First-principles data

La10Bi8O27 (P1) / HSE / minimum site-exchange energy of two unlike atoms 0.59 eV
Br1 Cs6 F35 Nb1 Ta5 (P1) / r2SCAN+rVV10 / net magnetic moment μ 0.0 μ_B/atom
Cu2 La2 Se3 Sr1 Te3 Zn1 (Cm) / an optimally tuned hybrid (PBE-based, with a spin-orbit correction) / calculated E_g^dir − E_g (optimally tuned hybrid) 0.50 eV
B1 S2 Sr1 (C2/m) / r²SCAN / ΔH_f -1.4 eV atom⁻¹
As2 B1 Ga1 (I-42d) / r²SCAN / hydrogenic donor ionization energy E_D 29.5 meV / donor Bohr radius 19.8 Å / total (electronic + ionic) dielectric constant ε_0 for screening of a point charge 12.1
B1 F7 Pb2 (P-1) / r2SCAN+rVV10 / volume 14 Å³/atom
copper(II) chromate (P-1) / r2SCAN+U+rVV10 / volume 12 Å³/atom
HfTi2TaAu2N2 (P21/m) / r²SCAN / volume 14 Å³/atom